DFT results

a shorted capacitor of polar (Pca21) Hf0.5Zr0.5O2 (111) between Ru(0001) electrodes, 6 cation planes thick, ordered alloy, hcp Ru strained to fit the film, abrupt single-domain model, polarization counted from cubic fluorite, with Mg in place of all the outermost cations and 1 O removed for each outermost cation at its top interface, polarized toward the top interface by RPBE on r2SCAN+rVV10 geometries (remark: the same calculation in HSE06 missed its lab check) => n-type Schottky barrier with polarisation pointing away from the interface 1.53 eV, Φ_n (P pointing toward the interface) 2.09 eV, hole injection barrier at the electrode from which the polarization points away 2.52 eV, p-type SBH (polarization into the interface) 1.96 eV
α-quartz SiO₂(0001) slab carrying 9.7 geminal silanols per nm², onto which 5.6 HF per nm² were placed, one impact of a neutral 25 eV Ar atom, incident along the normal, aimed at a point 0.1 Å from the highest Si atom, on a line that passes 0.63 Å from O 3.1 Å above the top and 0.63 Å from H 2.6 Å above the top, slab at 0 K, depths below the host's highest atom, negative above it by r2SCAN molecular dynamics (remark: the total energy wasn't well conserved; one trajectory, not a mean) => kinetic energy of the projectile at t = 53.3 fs 4.92 eV, kinetic energy of the projectile at t = 121.3 fs 0.81 eV, kinetic energy of the projectile at t = 207.9 fs 0.93 eV, kinetic energy of the projectile at t = 294.7 fs 0.86 eV, kinetic energy of the projectile at t = 412 fs 0.90 eV